Calculated properties

Formula	Space group	Functional	Result	experimental value
chalcopyrite ZnSiAs2	I-42d, tetragonal	DFT-HSE06	calculated energy gap 1.77 eV	band gap 1.7 eV (chalcopyrite, 300 K, direct)
RbAg2I3	Cmcm, orthorhombic	GW (G0W0@HSE06)	calculated energy gap 4.01 eV	-
SiSeS	C2/m, monoclinic	r2SCAN+rVV10	formation energy -0.61 eV/atom	-
Fe10AlB3	Fm-3m, cubic	DFT-r2SCAN	K_0 187 GPa	-